Computed values

Compound, Case, Theory, Remark, Binding energy (positive if bound) relative to interstitial F 4.8 Å into the 4H-SiC (Fermi level at the VBM of 4H-SiC) [eV]
silicon dangling bond (three carbon neighbors) with added fluorine near the interface between Al2O3 and the (0001) face of 4H-SiC, "0.9 Å into the 4H-SiC from interface 1, the Si face, (0001), of 4H-SiC against Al2O3", HSE06, "one site in one model; the site was built around H, so may be tight; a lower structure may be missing; not checked against measurements", 4.55